First-principles data

hexagonal SrRh$_4$Ga$_6$ [P$\bar{6}$m2], neutral interstitial H atom (H$_{\mathrm{i}}$), 33-site supercell, all Δμ = 0 relative to the elemental phases by MS-B86bl (remark: doubtful: it includes the strain energy of another functional's geometry) => defect formation enthalpy ΔH$_f$ 0.20 eV
orthorhombic ordered Ga$_{0.5}$Al$_{0.5}$P [Pmm2], neutral Al on the Ga site (Al$_{\mathrm{Ga}}$) (site 2 of 2), 48-site supercell, all Δμ = 0 relative to the elemental phases by HSE06 => defect formation enthalpy ΔH$_f$ -0.42 eV
cubic HfWZn$_4$ [F$\bar{4}$3m], neutral W vacancy defect (Vac$_{\mathrm{W}}$), 24-site supercell, all Δμ = 0 relative to the elemental phases by WC (remark: doubtful: it includes the strain energy of another functional's geometry) => defect formation enthalpy ΔH$_f$ 1.88 eV
hexagonal Ti$_4$GeC$_2$P [P$\bar{6}$m2], neutral P on the Ge site (P$_{\mathrm{Ge}}$), 32-site supercell, all Δμ = 0 relative to the elemental phases by PBEsol => defect formation enthalpy ΔH$_f$ -0.34 eV
NaMgCuF6 [P312], neutral F vacancy, 27-atom cell, from the pure elements by r²SCAN => defect formation enthalpy ΔH$_f$ 2.58 eV
orthorhombic BaPd$_2$Ga [Pmmn], neutral Ba self-interstitial (Ba$_{\mathrm{i}}$), 32-site supercell, all Δμ = 0 relative to the elemental phases by r²SCAN+SOC (remark: doubtful: it includes the strain energy of another functional's geometry) => defect formation enthalpy ΔH$_f$ 1.80 eV
Ca2Zn3Ga4Al [P-4m2], neutral Zn-on-Ga antisite (site 2 of 3), 40-atom cell, from the pure elements by PET-MAD-S 1.6 (machine-learned potential) => defect formation enthalpy ΔH$_f$ 0.24 eV
hexagonal Y$_{10}$In$_3$Te$_3$ [P$\bar{6}$2m], neutral In on the Y site (In$_{\mathrm{Y}}$) (next to 2 In, 3 Te and 10 Y), 32-site supercell, all Δμ = 0 relative to the elemental phases by LDA (remark: doubtful: it includes the strain energy of another functional's geometry) => defect formation enthalpy ΔH$_f$ 1.03 eV
rhombohedral CsNaTlBi [R3m], neutral Tl self-interstitial (Tl$_{\mathrm{i}}$), 32-site supercell, all Δμ = 0 relative to the elemental phases by MS0 (remark: doubtful: it includes the strain energy of another functional's geometry) => defect formation enthalpy ΔH$_f$ 0.70 eV
Co5Pt6Ni [Immm], neutral Pt vacancy (next to 7 Co, 1 Ni and 4 Pt), 36-atom cell, from the pure elements by MACE-MPA-0 (machine-learned potential) => defect formation enthalpy ΔH$_f$ 1.88 eV
triclinic ordered InGaSe$_{2.5}$Te$_{0.5}$ [P1], neutral Se vacancy defect (Vac$_{\mathrm{Se}}$) (site 1 of 5), 30-site supercell, all Δμ = 0 relative to the elemental phases by PBEsol+D3(BJ) (remark: doubtful: it includes the strain energy of another functional's geometry) => defect formation enthalpy ΔH$_f$ 1.22 eV
orthorhombic Sc$_2$InN [Cmcm], neutral N vacancy defect (Vac$_{\mathrm{N}}$), 32-site supercell, all Δμ = 0 relative to the elemental phases by HSE06 (remark: doubtful: it includes the strain energy of another functional's geometry) => defect formation enthalpy ΔH$_f$ 4.32 eV
triclinic TaW$_3$S$_7$Te [P1], neutral S vacancy defect (Vac$_{\mathrm{S}}$) (site 5 of 7), 24-site supercell, all Δμ = 0 relative to the elemental phases by PET-OMAD-S (machine-learned potential) (remark: doubtful: it includes the strain energy of another functional's geometry) => defect formation enthalpy ΔH$_f$ 3.48 eV
hexagonal CaCo$_3$B$_2$ [P6/mmm], neutral Co vacancy defect (Vac$_{\mathrm{Co}}$), 36-site supercell, all Δμ = 0 relative to the elemental phases by r²SCAN+rVV10 => defect formation enthalpy ΔH$_f$ 2.20 eV
Fe8Pt [I4/mmm], neutral Pt-on-Fe antisite (next to 13 Fe and 1 Pt), 27-atom cell, Fe-rich by PET-OMat-S (machine-learned potential) => defect formation enthalpy ΔH$_f$ -0.03 eV
Pb7S3Se4 [C2/m], neutral S-on-Se antisite (site 2 of 2), 42-atom cell, from the pure elements by HSE06 => defect formation enthalpy ΔH$_f$ 0.10 eV
tetragonal YRh$_3$P [I4mm], neutral P self-interstitial (P$_{\mathrm{i}}$), 25-site supercell, all Δμ = 0 relative to the elemental phases by r²SCAN => defect formation enthalpy ΔH$_f$ 0.40 eV
monoclinic CsSrN$_9$ [C2/c], neutral N vacancy defect (Vac$_{\mathrm{N}}$) (site 3 of 5), 44-site supercell, all Δμ = 0 relative to the elemental phases by PBEsol => defect formation enthalpy ΔH$_f$ 0.65 eV
trigonal In$_2$GaAl$_3$As$_6$ [P31m], neutral Al on the As site (Al$_{\mathrm{As}}$) (next to 1 Al, 1 Ga and 2 In), 36-site supercell, all Δμ = 0 relative to the elemental phases by PET-OMat-S+D3(BJ) (machine-learned potential) => defect formation enthalpy ΔH$_f$ 2.62 eV
rhombohedral SrPdF$_6$ [R$\bar{3}$], neutral interstitial H atom (H$_{\mathrm{i}}$), 32-site supercell, all Δμ = 0 relative to the elemental phases by r²SCAN => defect formation enthalpy ΔH$_f$ -1.02 eV
monoclinic Al$_2$GeSiO$_7$ [Cc], neutral O vacancy defect (Vac$_{\mathrm{O}}$) (site 3 of 7), 44-site supercell, all Δμ = 0 relative to the elemental phases by r²SCAN+rVV10 => defect formation enthalpy ΔH$_f$ 6.83 eV
Y8P3Se4S [R-3m], neutral P interstitial, 32-atom cell, from the pure elements by PET-OMat-S (machine-learned potential) => defect formation enthalpy ΔH$_f$ 2.34 eV
hexagonal ScAg$_3$Al$_2$ [P6$_3$/mmc], neutral Al on the Sc site (Al$_{\mathrm{Sc}}$), 36-site supercell, all Δμ = 0 relative to the elemental phases by OFR2 (remark: doubtful: it includes the strain energy of another functional's geometry) => defect formation enthalpy ΔH$_f$ 1.82 eV
tetragonal Nb$_2$VSi$_2$ [P4/mbm], neutral interstitial C atom (C$_{\mathrm{i}}$), 30-site supercell, all Δμ = 0 relative to the elemental phases by PBEsol => defect formation enthalpy ΔH$_f$ -0.12 eV